Computed values

AuInSe₂ (R3̄m) by PET-OMat-S (machine-learned potential) -> ΔHf -0.3 eV atom⁻¹